Relaxed structures from a DFT study of As on Al's site near the interface of Al2O3 on cation-terminated In0.5Ga0.5As(001)

They can include metastable forms and reference structures, such as a clean host or a free molecule. Learned potentials proposed many of the starting structures, and made any amorphous part.

A periodic cell (Al57As49Ga28H2In28O98, charge +2), relaxed in HSE06:
262
Lattice="11.849 0 0 0 11.7451 0 0.4268 0.5867 31.418" pbc="T T T"
In 0.464 0.13 0.125
Ga 9.047 3.153 0.103
In 6.479 5.635 0.102
Ga 2.606 3.359 0.222
In 11.403 6.561 0.224
O 7.9 10.613 0.167
In 6.139 0.047 0.519
Ga 2.878 9.167 0.903
Ga 8.987 9.266 0.874
As 4.367 4.719 1.545
As 7.641 1.819 1.68
As 10.245 4.707 1.661
As 1.684 1.712 1.83
As 1.509 7.444 1.818
As 7.533 7.476 1.776
As 10.559 10.775 1.906
As 4.419 10.618 2.036
In 11.89 3.234 3.145
In 5.926 3.27 3.111
Ga 9.03 0.375 3.241
Ga 3.095 6.087 3.2
Ga 8.896 6.082 3.264
In 6.006 8.967 3.321
In 0.092 9.104 3.332
Ga 3.016 0.37 3.403
As 1.691 4.641 4.647
As 7.649 10.548 4.637
As 4.476 1.802 4.738
As 10.326 1.84 4.728
As 7.531 4.634 4.705
As 4.342 7.586 4.741
As 10.314 7.574 4.692
As 1.695 10.554 4.788
In 6.058 0.253 6.146
In 0.115 6.136 6.134
Ga 8.978 9.082 6.143
In 11.91 0.313 6.171
Ga 3.053 3.227 6.171
Ga 8.94 3.235 6.196
In 5.992 6.142 6.181
Ga 3.046 9.091 6.232
As 1.69 1.757 7.633
As 10.352 4.691 7.624
As 7.601 7.634 7.619
As 4.45 10.56 7.641
As 10.336 10.55 7.62
As 7.613 1.732 7.654
As 4.409 4.677 7.652
As 1.673 7.606 7.652
Ga 3.067 0.285 9.083
Ga 8.991 0.265 9.102
In 6.021 3.217 9.106
In 11.94 3.218 9.1
Ga 3.055 6.146 9.1
Ga 8.993 6.172 9.066
In 6.024 9.089 9.116
In 11.923 9.089 9.095
As 7.637 4.711 10.546
As 1.682 10.562 10.541
As 4.43 1.745 10.567
As 10.37 1.726 10.573
As 1.675 4.705 10.57
As 4.446 7.584 10.57
As 10.356 7.6 10.576
As 7.629 10.545 10.581
In 6.071 0.318 12.022
Ga 3.055 3.232 11.988
Ga 9.016 3.246 11.985
Ga 3.038 9.057 11.955
Ga 8.984 9.052 12.026
In 11.967 0.267 12.056
In 6.073 6.159 12.062
In 11.954 6.158 12.073
As 4.43 10.517 13.362
As 1.689 1.815 13.486
As 7.66 1.834 13.475
As 10.388 4.646 13.542
As 4.448 4.664 13.474
As 1.7 7.652 13.529
As 10.346 10.506 13.489
As 7.676 7.594 13.584
Ga 3.102 12.013 14.755
Ga 9.039 0.334 14.863
Ga 3.089 6.132 14.904
In 6.029 9.163 14.889
In 6.014 3.219 14.979
Ga 9.043 6.064 15.047
In 11.865 9.021 15.014
In 11.976 3.228 15.076
As 1.641 10.701 16.233
As 4.546 1.51 16.319
As 7.516 10.801 16.282
As 4.518 7.582 16.355
As 10.422 1.616 16.487
As 1.833 4.696 16.47
As 7.67 4.536 16.553
As 10.462 7.431 16.625
Ga 2.92 9.04 17.42
Ga 8.863 9.122 17.372
Ga 3.163 2.947 17.656
In 6.421 6.461 17.752
In 0.481 0.536 17.99
Ga 8.927 2.822 18.005
In 6.114 0.448 18.218
In 0.523 6.162 18.225
O 1.605 7.942 18.218
O 7.387 8.212 18.167
O 1.721 2.133 18.606
O 7.902 1.478 18.922
O 4.451 3.355 18.997
H 9.672 3.708 19.05
O 2.872 9.984 19.12
O 8.862 10.1 19.073
O 3.642 6.065 19.54
Al 7.256 9.326 19.515
O 4.393 0.699 19.609
Al 1.449 8.927 19.641
O 5.774 10.244 19.641
O 0.867 4.651 19.761
Al 4.773 4.836 19.861
O 11.619 9.338 19.916
O 11.707 11.766 19.907
O 6.298 5.893 19.96
Al 1.259 2.971 20.076
Al 10.285 10.618 20.085
Al 4.1 10.785 20.133
O 11.886 6.974 20.538
Al 4.446 2.237 20.583
Al 8.095 1.426 20.724
O 11.57 2.488 20.803
O 6.352 2.161 20.9
O 7.416 8.143 20.882
Al 3.304 6.838 21.004
O 2.404 8.3 21.013
O 9.66 0.46 21.11
O 2.698 2.95 21.121
Al 0.619 5.53 21.239
O 4.87 4.024 21.447
Al 11.117 8.343 21.377
O 9.692 9.574 21.438
O 8.659 3.043 21.498
Al 11.502 0.814 21.593
As 6.501 6.758 21.561
O 3.262 10.626 21.826
Al 10.395 3.251 21.902
Al 6.834 3.593 21.903
O 4.855 7.074 21.911
O 7.425 11.881 21.906
O 2.305 5.693 21.987
O 4.385 1.2 22.18
O 11.086 4.879 22.196
O 7.087 5.319 22.324
O 1.304 0.911 22.374
Al 8.577 8.558 22.383
Al 3.187 4.109 22.457
O 9.944 7.399 22.511
Al 2.253 9.249 22.511
Al 6.063 1.044 22.592
O 0.44 8.989 22.593
Al 9.06 11.427 22.756
Al 2.939 12.139 22.794
O 10.927 11.381 23.048
O 7.241 7.512 23.074
O 11.068 2.296 23.238
O 6.605 2.644 23.361
Al 10.37 5.964 23.406
O 1.681 3.749 23.6
O 8.506 9.855 23.639
O 3.038 8.141 23.704
Al 1.084 2.045 23.778
O 4.226 4.847 23.772
O 8.91 1.066 23.933
Al 11.85 10.165 23.851
Al 3.817 6.581 24.117
O 1.829 10.335 24.108
O 2.829 1.3 24.346
O 9.055 5.23 24.273
Al 7.428 6.218 24.329
O 11.81 6.367 24.41
O 6.233 12.156 24.366
Al 7.42 1.702 24.574
Al 1.211 5.064 24.718
O 5.379 6.933 24.837
Al 10.352 1.628 24.888
Al 2.545 9.087 25.144
O 12.127 1.426 25.226
O 6.871 4.8 25.231
Al 8.073 9.175 25.198
O 10.975 9.368 25.218
Al 5.143 4.555 25.277
O 2.584 5.977 25.31
O 8.388 7.413 25.406
O 6.343 9.593 25.454
Al 11.698 7.759 25.644
Al 8.582 4.108 25.709
O 10.257 3.316 25.751
Al 3.676 1.468 25.901
Al 6.039 11.293 25.89
O 7.873 2.484 26.017
O 4.663 2.99 25.984
Al 5.418 8.211 26.061
O 1.368 8.384 26.215
O 1.006 4.311 26.296
O 3.777 8.81 26.333
O 9.767 12.202 26.283
O 4.532 11.808 26.537
Al 0.74 1.013 26.843
O 8.643 9.698 26.757
Al 10.314 10.493 26.774
O 4.521 5.343 26.886
Al 9.094 6.737 26.948
O 10.904 6.783 26.879
O 2.378 1.496 27.13
Al 11.409 3.606 27.069
Al 2.582 5.12 27.06
O 12.111 11.124 27.051
O 8.701 5.057 27.236
O 6.932 12.06 27.233
O 6.49 7.487 27.258
Al 8.465 1.284 27.387
Al 2.584 8.107 27.675
Al 4.829 3.659 27.765
O 11.541 2.033 27.857
O 1.764 6.486 27.914
Al 7.566 8.853 28.133
O 3.077 3.825 28.201
Al 5.533 6.305 28.225
Al 11.915 6.25 28.309
O 10.816 9.482 28.264
O 8.806 7.507 28.444
Al 5.409 12.114 28.429
O 4.876 2.092 28.491
O 8.717 2.692 28.492
O 6.225 4.614 28.495
O 4.08 7.494 28.495
O 5.976 9.703 28.469
O 11.663 4.526 28.599
Al 7.982 4.242 28.733
O 1.952 9.531 28.727
Al 12.219 10.42 28.662
Al 3.048 1.957 28.784
O 9.25 12.084 28.846
O 3.69 11.907 29.16
Al 10.615 1.384 29.266
Al 5.136 8.539 29.481
Al 9.953 8.476 29.472
O 8.409 9.537 29.546
O 11.326 7.158 29.622
O 11.786 11.78 29.734
O 6.116 7.099 29.828
Al 3.013 10.489 29.812
Al 8.096 11.203 29.842
O 1.666 2.171 29.897
O 6.524 12.035 29.872
Al 0.586 3.585 29.99
O 8.283 4.766 30.442
O 10.855 2.714 30.528
H 4.061 3.322 30.635
O 4.145 9.383 30.617
O 1.438 4.703 31.018
O 10.442 8.795 31.175
O 2.126 10.802 31.281

A periodic cell (Al57As49Ga28H2In28O98), relaxed in HSE06:
262
Lattice="11.849 0 0 0 11.7451 0 0.4268 0.5867 31.418" pbc="T T T"
In 0.41 0.133 0.047
Ga 9.081 3.122 0.104
In 6.505 5.564 0.093
O 7.89 10.583 0.117
Ga 2.572 3.309 0.173
In 11.441 6.512 0.193
In 6.154 0.033 0.473
Ga 8.986 9.236 0.809
Ga 2.869 9.181 0.893
As 4.369 4.669 1.528
As 7.653 1.788 1.672
As 10.266 4.687 1.658
As 7.548 7.441 1.748
As 1.665 1.67 1.796
As 1.526 7.427 1.801
As 10.55 10.744 1.87
As 4.441 10.608 2.018
In 0.057 3.204 3.13
In 5.935 3.238 3.097
Ga 9.037 0.336 3.223
Ga 3.12 6.063 3.172
Ga 8.912 6.062 3.245
In 6.022 8.938 3.289
In 0.089 9.083 3.298
Ga 3.022 0.351 3.371
As 1.711 4.616 4.626
As 7.66 10.512 4.624
As 4.484 1.77 4.723
As 10.34 1.804 4.71
As 7.55 4.605 4.686
As 10.331 7.547 4.678
As 4.364 7.558 4.723
As 1.707 10.523 4.759
In 6.07 0.221 6.128
In 0.136 6.106 6.114
Ga 8.994 9.051 6.131
In 11.93 0.282 6.153
Ga 3.068 3.201 6.154
Ga 8.958 3.203 6.179
In 6.015 6.113 6.165
Ga 3.061 9.063 6.208
As 1.71 1.726 7.617
As 7.63 1.698 7.634
As 4.435 4.643 7.634
As 10.377 4.657 7.604
As 1.695 7.573 7.633
As 7.624 7.6 7.611
As 4.467 10.527 7.624
As 10.358 10.516 7.604
Ga 9.011 0.23 9.088
Ga 3.089 0.255 9.072
In 6.039 3.177 9.098
In 11.961 3.187 9.092
Ga 3.086 6.114 9.085
Ga 9.025 6.135 9.058
In 6.043 9.058 9.106
In 11.945 9.051 9.084
As 1.714 4.667 10.549
As 7.664 4.669 10.522
As 1.712 10.522 10.52
As 4.458 1.701 10.563
As 10.395 1.685 10.555
As 4.467 7.552 10.556
As 10.387 7.563 10.569
As 7.653 10.512 10.566
In 6.093 0.268 12.037
Ga 3.085 3.195 11.991
Ga 9.034 3.198 11.976
In 6.113 6.131 12.04
Ga 3.069 9.034 11.96
Ga 9.003 9.016 12.022
In 11.992 11.964 12.04
In 0.168 6.134 12.062
As 4.493 4.641 13.447
As 4.48 10.45 13.384
As 1.73 1.74 13.469
As 7.685 1.781 13.471
As 10.431 4.616 13.477
As 1.738 7.64 13.537
As 10.371 10.47 13.473
As 7.683 7.579 13.568
Ga 3.135 11.935 14.775
Ga 3.209 6.167 14.9
Ga 9.04 12 14.885
In 11.949 3.132 15.011
In 6.061 3.21 14.973
Ga 9.068 6.026 14.977
In 11.892 9.021 15.034
In 6.038 9.091 14.985
As 4.575 1.491 16.301
As 1.883 4.616 16.277
As 1.699 10.637 16.286
As 7.516 10.767 16.332
As 10.41 1.571 16.474
As 7.73 4.569 16.456
As 4.591 7.505 16.502
As 10.422 7.434 16.593
Ga 8.844 9.118 17.525
Ga 3.114 2.897 17.585
Ga 2.912 8.941 17.562
In 0.539 6.07 17.921
In 0.49 0.515 17.979
Ga 8.901 2.857 17.968
In 6.579 6.367 17.965
In 6.061 0.507 18.3
O 1.562 7.826 18.28
O 7.439 8.213 18.43
O 1.602 2.232 18.507
O 7.915 1.515 18.923
O 4.233 3.33 18.986
H 9.725 3.738 18.95
O 8.904 10.232 19.121
O 2.785 9.881 19.191
O 5.705 10.421 19.483
O 4.199 0.736 19.591
O 6.501 5.09 19.566
O 3.917 6.218 19.63
Al 7.245 9.534 19.636
O 0.854 4.843 19.656
Al 4.825 4.77 19.774
Al 1.291 8.668 19.796
O 11.698 11.907 19.904
Al 1.228 3.135 19.971
O 11.549 9.436 19.954
Al 3.991 10.807 20.108
Al 10.296 10.755 20.157
Al 4.326 2.255 20.574
Al 8.091 1.525 20.747
O 11.535 2.702 20.699
O 12.024 7.241 20.703
O 6.295 2.172 20.856
O 2.58 2.974 21.105
Al 3.368 6.847 21.101
O 2.455 8.308 21.118
O 9.736 0.609 21.218
Al 0.615 5.667 21.187
O 7.342 8.932 21.197
O 4.776 4.011 21.412
Al 11.515 1.083 21.506
O 8.614 3.16 21.451
Al 11.091 8.548 21.514
As 6.424 6.867 21.723
O 9.798 9.882 21.672
Al 6.717 3.7 21.829
Al 10.338 3.391 21.863
O 2.271 5.682 21.939
O 3.238 10.669 21.854
O 7.451 11.954 21.876
O 11.051 5.022 22.108
O 4.345 1.24 22.156
O 4.668 6.987 22.301
O 1.245 0.915 22.377
Al 3.153 4.12 22.445
Al 8.515 8.774 22.444
Al 6.049 1.101 22.523
O 9.908 7.556 22.522
O 6.915 5.323 22.567
Al 2.264 9.305 22.579
O 0.445 9.217 22.656
Al 2.911 0.439 22.784
Al 9.06 11.483 22.824
O 11.079 2.328 23.1
O 7.282 7.568 23.177
O 6.541 2.692 23.295
Al 10.368 6.082 23.368
O 1.629 3.797 23.578
O 10.802 11.566 23.582
Al 1.073 2.104 23.759
O 4.168 4.796 23.786
O 2.984 8.206 23.805
O 8.47 9.959 23.785
O 8.803 1.209 23.898
Al 3.847 6.607 23.985
Al 11.865 10.283 24.016
O 9.123 5.217 24.231
Al 7.491 6.117 24.244
O 2.816 1.381 24.31
O 1.843 10.423 24.251
O 6.182 12.197 24.33
O 11.819 6.429 24.383
Al 7.319 1.799 24.56
Al 10.378 1.412 24.722
Al 1.22 5.114 24.699
O 5.32 6.822 24.93
O 12.138 1.517 25.22
Al 2.542 9.13 25.237
Al 8.026 9.107 25.234
Al 5.153 4.681 25.267
O 6.918 4.786 25.277
O 2.604 5.993 25.301
O 10.976 9.338 25.287
O 8.398 7.351 25.436
O 6.292 9.552 25.475
O 10.234 3.244 25.698
Al 8.614 4.06 25.686
Al 11.716 7.756 25.673
Al 6.014 11.282 25.822
Al 3.684 1.518 25.856
O 4.675 3.044 25.968
O 7.805 2.475 26.067
Al 5.385 8.153 26.082
O 9.739 12.136 26.228
O 0.988 4.344 26.271
O 1.366 8.384 26.289
O 3.777 8.814 26.422
O 4.522 11.834 26.495
Al 0.734 1.019 26.812
O 8.609 9.632 26.797
Al 10.278 10.444 26.762
Al 9.113 6.678 26.945
O 10.921 6.746 26.879
Al 11.392 3.571 26.984
Al 2.593 5.119 27.028
O 4.525 5.354 26.953
O 12.096 11.13 27.029
O 2.38 1.491 27.096
O 8.767 4.983 27.244
O 6.908 12.009 27.199
Al 8.457 1.216 27.303
O 6.47 7.472 27.3
Al 4.843 3.653 27.731
Al 2.583 8.086 27.719
O 11.543 2.027 27.842
O 1.78 6.455 27.938
O 3.071 3.801 28.175
Al 7.575 8.786 28.154
Al 11.928 6.198 28.285
Al 5.537 6.272 28.259
O 10.822 9.453 28.262
Al 5.404 12.113 28.379
O 4.881 2.087 28.472
O 8.84 2.6 28.513
O 6.272 4.569 28.494
O 8.82 7.436 28.454
O 11.649 4.481 28.559
O 4.071 7.476 28.565
O 6.028 9.678 28.561
Al 12.194 10.44 28.644
Al 3.05 1.951 28.735
Al 8.033 4.166 28.708
O 1.927 9.534 28.756
O 9.215 11.989 28.768
O 3.695 11.893 29.127
Al 10.473 1.442 29.18
Al 9.978 8.424 29.457
Al 5.145 8.515 29.519
O 11.341 7.102 29.611
O 8.433 9.459 29.579
O 11.715 11.804 29.702
Al 3.011 10.49 29.802
Al 8.06 11.133 29.781
O 6.523 12.042 29.838
O 1.689 2.155 29.885
Al 0.575 3.548 29.923
O 6.114 7.056 29.866
O 8.306 4.696 30.431
O 10.853 2.693 30.522
H 4.075 3.324 30.614
O 4.138 9.386 30.63
O 1.41 4.668 30.985
O 10.479 8.748 31.167
O 2.131 10.83 31.277

A periodic cell (Al57As49Ga28H2In28O98, charge +1, net moment 1 μB), relaxed in HSE06:
262
Lattice="11.849 0 0 0 11.7451 0 0.4268 0.5867 31.418" pbc="T T T"
In 6.502 5.641 0.02
In 0.513 0.071 0.105
Ga 9.07 3.125 0.074
O 7.903 10.6 0.144
Ga 2.676 3.297 0.252
In 11.406 6.611 0.292
In 6.148 0.033 0.481
Ga 2.934 9.124 0.845
Ga 8.977 9.266 0.867
As 4.402 4.722 1.523
As 7.653 1.799 1.66
As 10.258 4.689 1.65
As 1.701 1.657 1.842
As 1.548 7.448 1.832
As 7.535 7.454 1.753
As 10.572 10.758 1.898
As 4.439 10.592 2.009
In 0.054 3.206 3.12
In 5.943 3.254 3.085
Ga 9.039 0.359 3.226
Ga 3.114 6.064 3.192
Ga 8.897 6.055 3.243
In 6.015 8.944 3.301
In 0.104 9.097 3.333
Ga 3.03 0.324 3.401
As 1.697 4.616 4.633
As 7.653 10.527 4.626
As 4.487 1.781 4.719
As 10.331 1.826 4.718
As 7.534 4.615 4.697
As 4.352 7.57 4.736
As 10.316 7.552 4.676
As 1.702 10.532 4.802
In 6.058 0.23 6.134
In 0.112 6.108 6.117
Ga 8.977 9.058 6.132
In 11.906 0.297 6.165
Ga 3.054 3.198 6.156
Ga 8.939 3.214 6.187
In 5.993 6.12 6.174
Ga 3.047 9.062 6.233
As 1.683 1.739 7.631
As 7.606 1.712 7.645
As 4.403 4.655 7.641
As 10.346 4.671 7.619
As 1.664 7.58 7.645
As 7.597 7.612 7.618
As 4.445 10.542 7.638
As 10.328 10.53 7.612
Ga 8.978 0.243 9.095
Ga 3.053 0.261 9.081
In 6.007 3.192 9.099
In 11.925 3.194 9.101
Ga 3.043 6.119 9.092
Ga 8.983 6.145 9.068
In 6.01 9.064 9.113
In 11.909 9.063 9.087
As 7.619 4.681 10.546
As 1.659 10.54 10.539
As 4.41 1.728 10.562
As 10.349 1.703 10.574
As 1.658 4.688 10.563
As 4.422 7.561 10.566
As 10.342 7.579 10.573
As 7.612 10.526 10.574
In 6.048 0.296 12.018
Ga 3.027 3.211 11.986
Ga 8.987 3.212 12.001
Ga 3.005 9.029 11.958
Ga 8.962 9.032 12.019
In 11.937 0.239 12.061
In 6.047 6.132 12.057
In 11.94 6.138 12.075
As 4.398 10.499 13.347
As 1.652 1.801 13.48
As 7.628 1.792 13.494
As 4.417 4.644 13.47
As 10.365 4.629 13.532
As 10.313 10.479 13.493
As 1.661 7.64 13.55
As 7.647 7.579 13.567
Ga 3.064 11.993 14.741
Ga 3.054 6.105 14.911
In 5.999 9.149 14.872
Ga 8.986 12.014 14.898
In 5.97 3.192 14.982
Ga 9.019 6.054 15.032
In 11.925 3.199 15.084
In 11.805 8.998 15.051
As 1.589 10.703 16.221
As 4.496 1.475 16.314
As 4.489 7.583 16.348
As 7.455 10.744 16.33
As 10.362 1.584 16.496
As 7.646 4.539 16.504
As 1.772 4.686 16.465
As 10.378 7.427 16.664
Ga 2.881 9.049 17.406
Ga 8.768 9.09 17.518
Ga 3.058 2.887 17.623
In 6.424 6.48 17.699
In 0.421 0.509 18.016
Ga 8.864 2.82 18.002
In 0.474 6.169 18.235
O 1.548 7.953 18.163
In 6.046 0.436 18.259
O 7.386 8.149 18.477
O 1.606 2.148 18.595
O 7.821 1.513 18.935
O 4.326 3.265 18.962
H 9.619 3.714 19.029
O 2.812 9.99 19.089
O 8.804 10.191 19.12
O 3.496 6.016 19.465
O 4.291 0.704 19.608
Al 1.367 8.923 19.6
O 5.726 10.323 19.604
O 6.193 5.598 19.723
Al 7.241 9.434 19.719
O 0.756 4.677 19.761
Al 4.587 4.752 19.778
O 11.542 9.374 19.831
O 11.682 11.812 19.953
Al 1.17 3.002 20.072
Al 10.246 10.686 20.127
Al 4.028 10.79 20.123
O 11.867 7.029 20.484
Al 4.355 2.211 20.603
Al 8.03 1.493 20.749
O 11.491 2.553 20.828
O 6.269 2.195 20.914
Al 3.188 6.809 20.934
O 2.35 8.305 20.948
O 9.611 0.555 21.119
O 2.62 2.974 21.101
Al 0.502 5.568 21.246
As 6.378 6.715 21.176
Al 11.063 8.394 21.341
O 7.27 8.571 21.28
O 4.777 4.046 21.413
O 8.562 3.14 21.509
O 9.704 9.644 21.466
Al 11.468 0.89 21.622
O 4.785 7.036 21.713
O 3.223 10.62 21.792
Al 10.316 3.326 21.945
Al 6.716 3.659 21.901
O 2.211 5.691 21.95
O 7.389 11.957 21.936
O 4.321 1.192 22.2
O 10.978 4.962 22.218
O 1.29 0.966 22.386
Al 3.092 4.128 22.446
O 6.898 5.48 22.363
O 9.932 7.447 22.449
Al 8.595 8.672 22.542
O 0.41 9.073 22.523
Al 2.22 9.238 22.455
Al 6.006 1.084 22.625
Al 9.051 11.543 22.802
Al 2.886 12.09 22.84
O 10.932 11.497 23.028
O 11.05 2.383 23.262
O 6.514 2.722 23.375
Al 10.272 6.077 23.482
O 1.643 3.789 23.627
O 2.943 8.073 23.629
O 8.64 10.043 23.719
Al 1.071 2.09 23.792
O 4.166 4.825 23.751
O 7.677 7.764 23.829
Al 11.856 10.255 23.8
O 8.89 1.219 23.933
O 1.862 10.348 24.042
Al 7.196 6.12 24.119
Al 3.744 6.554 24.124
O 8.916 5.256 24.23
O 6.219 0.481 24.388
O 2.815 1.274 24.379
O 11.751 6.369 24.445
Al 7.382 1.795 24.587
O 5.358 6.94 24.678
Al 1.139 5.099 24.774
Al 10.342 1.728 24.912
Al 2.435 9.01 25.083
Al 8.231 8.997 25.118
O 12.119 1.495 25.241
Al 5.089 4.461 25.233
O 6.794 4.804 25.223
O 11.081 9.586 25.227
O 2.563 5.966 25.335
O 6.422 9.597 25.408
O 9.517 7.611 25.568
Al 8.555 4.187 25.698
Al 11.428 7.797 25.714
O 10.262 3.413 25.787
Al 3.702 1.397 25.91
Al 5.457 8.233 25.912
Al 6.138 11.266 25.879
O 7.867 2.559 26.033
O 4.667 2.926 25.984
O 1.285 8.327 26.194
O 3.761 8.756 26.183
O 9.777 0.538 26.278
O 1.044 4.286 26.344
O 4.611 11.772 26.561
O 8.64 9.741 26.708
Al 10.327 10.541 26.696
Al 0.759 1.073 26.845
O 4.543 5.305 26.823
O 6.621 7.47 27.049
O 2.419 1.468 27.149
Al 11.415 3.675 27.129
Al 2.621 5.088 27.063
O 11.17 6.58 27.058
Al 9.405 6.684 27.062
O 12.122 11.197 27.061
O 8.711 5.093 27.24
O 6.983 12.096 27.228
Al 8.494 1.331 27.385
Al 2.623 8.088 27.577
Al 4.867 3.644 27.752
O 11.565 2.073 27.883
O 1.936 6.456 28.001
Al 7.672 8.864 28.038
Al 5.626 6.325 28.073
O 3.128 3.802 28.219
O 10.861 9.462 28.2
O 4.205 7.537 28.338
O 6.255 4.626 28.447
O 6.075 9.684 28.409
Al 5.451 12.112 28.383
O 4.929 2.087 28.5
O 8.738 2.72 28.507
Al 12.123 6.215 28.469
O 8.891 7.495 28.471
Al 0.413 10.405 28.601
Al 7.998 4.261 28.714
O 11.762 4.504 28.712
O 2.005 9.522 28.657
Al 3.102 1.934 28.789
O 9.279 12.11 28.85
O 3.746 11.89 29.158
Al 10.671 1.352 29.269
Al 5.214 8.537 29.395
Al 10.021 8.5 29.462
O 8.475 9.545 29.504
O 6.195 7.091 29.715
O 11.462 7.208 29.689
O 11.821 11.736 29.732
Al 3.059 10.455 29.756
Al 8.122 11.196 29.805
O 1.722 2.115 29.921
O 6.543 12.011 29.851
Al 0.647 3.525 30.045
O 8.303 4.765 30.434
O 10.896 2.664 30.562
O 4.194 9.334 30.556
H 4.132 3.22 30.691
O 1.508 4.63 31.079
O 10.451 8.805 31.188
O 2.172 10.746 31.238
